DFT results

Compound; Case; Theory; Remark; Result
clean copper (111) surface; "(cyclopentadienyl)tris(dimethylamido)hafnium adsorbed on a full inhibitor layer of butanethiol (bound by BuSH → C4H9S* + ½ H2; 6.1 per nm²), lateral cell area: 1.48 nm²"; optB88-vdW//r2SCAN+rVV10; not checked against measurements; molecular adsorption energy (negative if bound) -0.72 eV
Si–C bond cleavage in the SiC or SiCO cluster model SiF₃-CH₂SiH₃ by HF in aqueous solution; associative pathway, 3 additional explicit waters, etchant concentration 1 mol/L; DLPNO-CCSD(T)/CBS//B3LYP-D4 plus ωB97M-V/SMD solvation; this method missed its lab check; "Gibbs free energy of association of the separated reactants into the reactant complex at 25 °C 33.2 kJ mol⁻¹; free energy of TS1 (Si–F formation with H transfer) relative to the isolated reactants at 25 °C 48.0 kJ mol⁻¹; ΔG of the adduct intermediate with respect to the separate reactants at 25 °C 23.2 kJ mol⁻¹; Gibbs energy of the second transition state relative to the separated reactants (Si-O forms, Si-C breaks and 2 H transfers, 25 °C) 152.5 kJ/mol; ΔGPC relative to isolated reactants (T = 25 °C) -58.3 kJ mol⁻¹"
monoclinic zirconium oxide; Ni on the Zr site (NiZr), lowest-energy configuration for each charge state; DD-r2SCAN; not checked against measurements; "relaxation volume in charge state -2 with the Fermi level at the valence band maximum 2.6 Å^3; charge-state -2 relaxation volume, Fermi level pinned to the conduction band edge 2.0 Å^3"
(110) surface of molybdenum with a 2×1 superstructure of oxygen in threefold hollows at half-monolayer coverage; "C atom (bonded to H and 2 C; one of 4 alike) of intact adsorbed benzotriazole, areal coverage of 0.89 per square nanometer"; RPBE ΔSCF on r2SCAN+rVV10 geometries; its lab check passed, but had no case like this; C 1s BE (vs. EF, one-point calibration to experiment) 284.21 eV
the reaction Al(CH3CH(CH2)CH3)(CH2CHCH2)* → Al(CH2CHCH2)* + CH3CH(CH2)CH3* on Al/Ni-terminated NiAl(110); -; rev-vdW-DF2; this method missed its lab check; activation barrier relative to the adsorbed reactant 0.66 eV
α-cristobalite SiO₂(101) surface with 4.9 single silanol groups per nm²; "O atom (in C8H12HfNO2; bonded to C and Hf; accepting an H bond from O; one of 2 alike) of the adsorbed product of the step O-Hf(C5H5)(NMe2)2* + HCOOH → O-Hf(C5H5)(NMe2)(O2CH)* + HNMe2 (earlier: HfCp(NMe2)3 binds at O-H and loses NMe2 as HNMe2), areal coverage of 0.61 per square nanometer"; r2SCAN ΔSCF on r2SCAN+rVV10 geometries; "its lab check passed, but had no case like this; the product may have lower forms"; "O 1s BE (vs. E_vac of the adsorbate-free surface, one-point calibration to experiment) 538.02 eV; O 1s chemical shift referenced to the substrate's own O 1s line 0.05 eV; initial-state contribution to the O 1s core-level shift relative to the substrate peak 0.26 eV; screening component of the substrate-referenced oxygen 1s binding-energy shift -0.21 eV"
dication [Al(C₂HO₄)(H₂O)₄]²⁺ in water; "octahedral, singlet, ligand bound by 2 carboxyl O, protonated at carboxyl O; ligand, in any protonation state: oxalate"; B3LYP-D4/C-PCM with no outer waters; -; highest vibrational wavenumber in the harmonic approximation 3800 cm-1
F occupying the oxygen site in amorphous 2:3:1 In-Ga-Zn oxide; on a host O site, original nearest neighbours Ga (1.85 Å), Ga (2.02 Å) and In (2.09 Å); DD-PBE0; "a learned potential made the glass; not checked against measurements; one site in one model"; (-/+) transition level below the conduction band -0.87 eV
amorphous In-Ga-Zn oxide (In:Ga:Zn = 4:1:1); "O atom (bonded to 3 In and 1 Zn; 2.96 Å from the defect) at interstitial H (charge -1; as H on metal; nearest metals Zn at 1.8 Å, In at 1.8 Å, In at 2.8 Å, Ga at 2.9 Å and In at 3.0 Å)"; LAK on r2SCAN geometries; "such values missed their lab check; a learned potential made the glass; usually not the lowest form at this charge"; C_Q(¹⁷O) -2.46 MHz
the gas-phase reaction PMe3 + HF → PMe2F + CH4; -; r2SCAN-D4//PBE0-D3(BJ); -; reaction enthalpy at 298 K -69.3 kJ mol⁻¹
amorphous InGaZnO4 (cooled at 3 K/ps); "O atom (bonded to 3 In; 2.91 Å from the defect) at interstitial H (charge -1; as H on metal; nearest metals In at 1.8 Å, Ga at 1.9 Å, Ga at 2.5 Å, Ga at 2.8 Å and In at 3.8 Å)"; DFT (r2SCAN); "such values missed their lab check; a learned potential made the glass; usually not the lowest form at this charge; includes a lasting rearrangement of the glass; the sign means little, as η is near 1"; "C_Q(¹⁷O) 4.24 MHz; electric field gradient asymmetry parameter 0.95"
bare Co(0001) substrate; ordered monolayer of the carboxylic acid C7H6O2 (R-COOH → RCOO* + ½ H2, R = phenyl), surface density 3.17 molecules per nm², 1 in each cell; optB88-vdW on rev-vdW-DF2 geometries; "not checked against measurements; uncertain by about 0.2 μB"; ΔM_spin of the FM slab upon adsorption -0.1 μB per molecule